Calculated properties

SnAg$_2$SrS$_4$ (I222) / r2SCAN shifted to the HSE06 gap / calculated onset above band gap: 1.41 eV / onset of direct absorption at 10 per μm: 2.98 eV / direct absorption at 589 nm: 0.17 per μm / efficiency of an ideal solar cell 0.5 μm thick by direct absorption: 5.8 %
Mg$_2$CuBaSe$_4$ (Cmcm) / r²SCAN / mean Bader charge (Ba): 1.43 e / mean Bader charge (Cu): 0.43 e / mean Bader charge (Mg): 1.69 e / mean Bader charge (Se): -1.31 e
PrLaCs$_2$Se$_4$ (P2/m) / r2SCAN+rVV10 shifted to the HSE06 gap / refractive index at long wavelengths: 2.26 / electronic permittivity: 5.11 / refractive index at 589 nm: 2.42 / birefringence at long wavelengths: 0.092 / birefringence at 589 nm: 0.129 / onset of direct absorption at 1 per μm: 3.08 eV
AgAu3Zn2 (Cmmm) / r²SCAN / mean Bader charge (Ag): 0.20 e / mean Bader charge (Au): -0.49 e / mean Bader charge (Zn): 0.63 e
AuNp(PO4)2 (P-1) / r²SCAN / magnetisation: 0.11 T
Eu2TiO5 (Pnma) / r²SCAN / effective density of valence states at 300 K: 2.5e+20 per cm³ / distance to the next valence band of its spin: 0.00 eV / distance to the valence top of the other spin: 0.89 eV
In$_5$Ag$_4$Ca$_2$ (Immm) / r²SCAN / interband ε2 (0.5 eV): 94 / interband ε2 (0.75 eV): 59 / interband ε2 (1 eV): 39 / interband ε2 (1.25 eV): 28 / interband ε2 (1.5 eV): 27 / interband ε2 (2 eV): 20
VK$_2$Br$_4$Cl$_2$ (C2/m) / r2SCAN+U+rVV10 / formation energy: -1.49 eV/atom